r2SCAN+rVV10 predicts that Sr5As2OSe [Cmc21] has a mean phonon frequency (Sr) of 117 cm-1, a mean phonon frequency (As) of 119 cm-1, a mean phonon frequency (O) of 324 cm-1 and a mean phonon frequency (Se) of 126 cm-1.

r2SCAN meta-GGA predicts that CrKP2S7 [C2, No. 5] has a mean phonon frequency (K) of 68 cm-1, a mean phonon frequency (Cr) of 227 cm-1, a mean phonon frequency (P) of 404 cm-1 and a mean phonon frequency (S) of 246 cm-1.

r2SCAN+rVV10 gives YbOBr [P4/nmm, No. 129] a mean phonon frequency (Yb) of 127 cm-1, a mean phonon frequency (O) of 456 cm-1 and a mean phonon frequency (Br) of 100 cm-1.

r2SCAN meta-GGA predicts that LaV3O9 [P21/m] has a mean phonon frequency (La) of 113 cm-1, a mean phonon frequency (V) of 393 cm-1 and a mean phonon frequency (O) of 436 cm-1.

r2SCAN meta-GGA gives Ta2Pd3S8 [Pbam] a mean phonon frequency (Pd) of 165 cm-1, a mean phonon frequency (Ta) of 146 cm-1 and a mean phonon frequency (S) of 287 cm-1.

r2SCAN+rVV10 gives TiInCoS3 [P21/m, No. 11] a mean phonon frequency (Co) of 178 cm-1, a mean phonon frequency (In) of 56 cm-1, a mean phonon frequency (Ti) of 232 cm-1 and a mean phonon frequency (S) of 251 cm-1.

r2SCAN meta-GGA gives Li6Pb2O7 [P-1] a mean phonon frequency (Li) of 386 cm-1, a mean phonon frequency (Pb) of 135 cm-1 and a mean phonon frequency (O) of 369 cm-1.

r2SCAN+U gives MnCuTeO6 [P42nm, No. 102] a mean phonon frequency of 381 cm-1, a Debye temperature of the mean phonon frequency of 730 K, a widest phonon gap of 27 cm-1, a zero point energy of 70.8 meV/atom and an isochoric specific heat at 298 K of 0.489 J/(g K).

r2SCAN+rVV10 predicts that zinc-blende InAs [F-43m, No. 216] has a mean phonon frequency (In) of 121 cm-1 and a mean phonon frequency (As) of 173 cm-1.

r2SCAN meta-GGA gives Ta6Mg3O11 [P-3m1, No. 164] a mean phonon frequency (Mg) of 338 cm-1, a mean phonon frequency (Ta) of 188 cm-1 and a mean phonon frequency (O) of 454 cm-1.

r2SCAN+U predicts that melilite-type MnBa2Si2O7 has a mean phonon frequency (Ba) of 102 cm-1, a mean phonon frequency (Mn) of 202 cm-1, a mean phonon frequency (Si) of 581 cm-1 and a mean phonon frequency (O) of 459 cm-1.

r2SCAN meta-GGA predicts that InCu2BS4 [I-4, No. 82] has a mean phonon frequency (Cu) of 113 cm-1, a mean phonon frequency (In) of 128 cm-1, a mean phonon frequency (B) of 544 cm-1 and a mean phonon frequency (S) of 294 cm-1.

r2SCAN+rVV10 predicts that Ca4GeSe5 [I4, No. 79] has a mean phonon frequency (Ca) of 178 cm-1, a mean phonon frequency (Ge) of 101 cm-1 and a mean phonon frequency (Se) of 126 cm-1.

r2SCAN meta-GGA predicts that Mn2Ag2GeS6 [C2/m, No. 12] has a mean phonon frequency of 192 cm-1, a Debye temperature of the mean phonon frequency of 368 K, a widest phonon gap of 0 cm-1, a zero point energy of 35.7 meV/atom and an isochoric specific heat at 298 K of 0.426 J/(g K).

r2SCAN meta-GGA gives BeKPO4 [Pna21, No. 33] a mean phonon frequency (K) of 121 cm-1, a mean phonon frequency (Be) of 665 cm-1, a mean phonon frequency (P) of 662 cm-1 and a mean phonon frequency (O) of 526 cm-1.

r2SCAN+rVV10 gives CrCuP2S6 [P21/c, No. 14] a mean phonon frequency (Cu) of 130 cm-1, a mean phonon frequency (Cr) of 221 cm-1, a mean phonon frequency (P) of 409 cm-1 and a mean phonon frequency (S) of 264 cm-1.

r2SCAN meta-GGA gives ZnLi2GeO4 [Pc, No. 7] a mean phonon frequency (Li) of 423 cm-1, a mean phonon frequency (Zn) of 189 cm-1, a mean phonon frequency (Ge) of 296 cm-1 and a mean phonon frequency (O) of 468 cm-1.

r2SCAN meta-GGA predicts that Sn2CaSrO6 [Pmc21, No. 26] has a mean phonon frequency (Sr) of 149 cm-1, a mean phonon frequency (Ca) of 197 cm-1, a mean phonon frequency (Sn) of 219 cm-1 and a mean phonon frequency (O) of 409 cm-1.

r2SCAN meta-GGA predicts that CuSrP [P63/mmc, No. 194] has a mean phonon frequency of 169 cm-1, a Debye temperature of the mean phonon frequency of 324 K, a widest phonon gap of 17 cm-1, a zero point energy of 31.4 meV/atom and an isochoric specific heat at 298 K of 0.386 J/(g K).

r2SCAN meta-GGA predicts that AlMnYS4 [Imma, No. 74] has a mean phonon frequency (Y) of 149 cm-1, a mean phonon frequency (Mn) of 121 cm-1, a mean phonon frequency (Al) of 302 cm-1 and a mean phonon frequency (S) of 235 cm-1.

r2SCAN meta-GGA predicts that InScAg2O4 [P-3m1, No. 164] has a mean phonon frequency (Ag) of 107 cm-1, a mean phonon frequency (Sc) of 265 cm-1, a mean phonon frequency (In) of 179 cm-1 and a mean phonon frequency (O) of 435 cm-1.

r2SCAN meta-GGA predicts that SrMgSn [Pnma] has a mean phonon frequency of 131 cm-1, a Debye temperature of the mean phonon frequency of 251 K, a widest phonon gap of 36 cm-1, a zero point energy of 24.3 meV/atom and an isochoric specific heat at 298 K of 0.312 J/(g K).

r2SCAN+U predicts that KNiGa2(PO4)3·2H2O [C2/c, No. 15] has a mean phonon frequency (K) of 79 cm-1, a mean phonon frequency (Ni) of 210 cm-1, a mean phonon frequency (Ga) of 251 cm-1, a mean phonon frequency (H) of 1706 cm-1, a mean phonon frequency (P) of 649 cm-1 and a mean phonon frequency (O) of 508 cm-1.

r2SCAN meta-GGA gives GaCr3 [Pm-3n, No. 223] a mean phonon frequency (Cr) of 188 cm-1 and a mean phonon frequency (Ga) of 174 cm-1.